Calculated properties

* GaN (P63mc) with F on 1.39% of the N sites (6.1×10²⁰ cm⁻³), periodic array of neutral dopants, at the undoped r2SCAN lattice, site symmetry m: r2SCAN (remark: not checked against measurements; another form is close in energy, and other methods may prefer it) c-axis lattice strain upon cell relaxation 0.271 %, eigenstrain perpendicular to the c axis 0.046 %, dopant-induced linear strain normalized to dopant density 1.98 Å^3, computed band gap change due to dopant-induced lattice strain alone -0.032 eV
* 2H-MoSe₂ (P63/mmc) with a substitutional Ru_Mo density of 6.7×10²⁰ cm⁻³ (4.17% of the Mo sublattice), bulk layered crystal, periodic array of neutral dopants, at the undoped r2SCAN+rVV10 lattice, site symmetry mm2: r²SCAN+rVV10 (remark: not checked against measurements; another form is close in energy, and other methods may prefer it) c-axis lattice strain upon cell relaxation -0.108 %, eigenstrain perpendicular to the c axis 0.084 %, dopant-induced linear strain normalized to dopant density 0.29 Å^3, computed band gap change due to dopant-induced lattice strain alone -0.007 eV
* Ga-doped Si₃Ge (P-4m2, 0.521% of Si sites substituted, 1.9×10²⁰ cm⁻³), ordered alloy, periodic array of neutral dopants, site beside 2 Si and 2 Ge, at the undoped r2SCAN lattice, site symmetry mm2: r2SCAN (remark: not checked against measurements; another form is close in energy, and other methods may prefer it) c-axis lattice strain upon cell relaxation 0.026 %, eigenstrain perpendicular to the c axis 0.012 %, dopant-induced linear strain normalized to dopant density 0.89 Å^3, computed band gap change due to dopant-induced lattice strain alone 0.000 eV
* heavily Se-doped 4H-SiC (P6_3mc) with 6.25% substitution on the Si sublattice (3.0×10²¹ cm⁻³), periodic array of neutral dopants, site beside 4 C (quasi-cubic), at the undoped r2SCAN lattice, site symmetry m: r2SCAN (remark: not checked against measurements; another form is close in energy, and other methods may prefer it) c-axis lattice strain upon cell relaxation 0.917 %, eigenstrain perpendicular to the c axis 0.725 %, dopant-induced linear strain normalized to dopant density 2.61 Å^3, computed band gap change due to dopant-induced lattice strain alone -0.008 eV